First-principles data

Task: estimate the DFT (PBE) result for WCu (P4/nmm) (on the lattice of TiCu).
Answer: ⟨d_NN⟩ 2.580 angstrom and average W-site bond length (14 nearest neighbors) 2.854 angstrom

Q: What does DFT (PBEsol) give for In₂AsSb (P4̄m2, tetragonal)?
A: The ⟨d_NN⟩ is 2.695 angstrom, the unit-cell parameter a is 4.447 angstrom, the c-axis lattice parameter is 6.287 angstrom and the average In-site bond length (4 nearest neighbors) is 2.724 angstrom.

Q: What does DFT (PBEsol) give for ScYAl₂O₆ (P3̄m1, trigonal) (+1.6% biaxial strain in (112̄0), no Poisson relaxation)?
A: The ⟨d_NN⟩ is 1.944 angstrom, the minimum first-shell distance around O is 1.859 angstrom and the longest O bond length in the first coordination shell is 1.947 angstrom.

Q: What does DFT (r2SCAN) give for TaMoN₂ (P6₃/mmc, hexagonal) (+1.5% biaxial strain in (101̄0), no Poisson relaxation)?
A: The ⟨d_NN⟩ is 2.212 angstrom, the minimum first-shell distance around Mo is 2.243 angstrom and the longest Mo bond length in the first coordination shell is 2.251 angstrom.

Q: What does DFT (PBE) give for YBi₂ (Cmce, orthorhombic) (sheared by +1.8% between the [001] and [100] axes)?
A: The ⟨d_NN⟩ is 3.186 angstrom, the minimum first-shell distance around Y is 3.233 angstrom and the longest Y bond length in the first coordination shell is 3.503 angstrom.

Task: estimate the DFT (PBE) result for chalcopyrite AgAlSe₂ (+3% biaxial strain in (110), no Poisson relaxation).
Answer: ⟨d_NN⟩ 2.524 angstrom, minimum first-shell distance around Al 2.459 angstrom and longest Al bond length in the first coordination shell 2.470 angstrom

Q: What does DFT (PBE) give for an atomically thin sheet of TaSnS₄ (in-plane ε_xx = ε_yy = +1.2%)?
A: The ⟨d_NN⟩ is 2.505 angstrom, the thickness excluding van der Waals radii is 2.841 angstrom, the minimum first-shell distance around Sn is 2.632 angstrom and the longest Sn bond length in the first coordination shell is 2.682 angstrom.

Task: estimate the DFT-LDA result for IrNiSi (F4̄3m, cubic) (at the lattice parameters of CoNiSi).
Answer: ⟨d_NN⟩ 2.267 angstrom and average Ir-site bond length (4 nearest neighbors) 2.267 angstrom

Q: What does DFT (PBE) give for hcp Au (P63/mmc) (remark: doubtful)?
A: The ⟨d_NN⟩ is 2.943 angstrom and the average Au-site bond length (12 nearest neighbors) is 2.955 angstrom.

Task: estimate the DFT (PBEsol) result for GeSiO₄ (P2₁, monoclinic) (+3% uniaxial deformation along [100], cell otherwise fixed).
Answer: ⟨d_NN⟩ 1.665 angstrom, minimum first-shell distance around O 1.620 angstrom and longest O bond length in the first coordination shell 1.755 angstrom

Task: estimate the DFT (PBEsol) result for MgF₂ (P4₂/mnm, tetragonal) (at the lattice parameters of MnF₂).
Answer: ⟨d_NN⟩ 2.114 angstrom and average Mg-site bond length (6 nearest neighbors) 2.117 angstrom

Q: What does DFT (PBEsol) give for wurtzite LiCl (-2.4% biaxial strain in (0001), no Poisson relaxation)?
A: The ⟨d_NN⟩ is 2.315 angstrom, the minimum first-shell distance around Li is 2.315 angstrom and the longest Li bond length in the first coordination shell is 2.326 angstrom.